| Formula | Space group | Functional | Remark | ΔH$_{f}$ [eV atom⁻¹] |
|---|---|---|---|---|
| Zr3PdNiCuAl3 | P-6 | r2SCAN | - | -0.66 |
| PdCeP | #194 | r2SCAN | doubtful: it includes the strain energy of another functional's geometry | -1.33 |